Simulation summary

DFT-r2SCAN gives Ti₁₁MoSn₆ (P3̄1m, No. 162) a calculated density of 6.80 g/cm3, a decomposition energy (negative if stable) of 43 meV atom⁻¹, a cohesion energy of 4.60 eV/atom and an electronic DOS g(E_F) of 0.41 per eV per atom.